DFT-HSE06 run on Al3InP3Sb (space group Pmm2), under biaxial strain of -3% in the (001) plane finished: theoretical band gap = 1.12 eV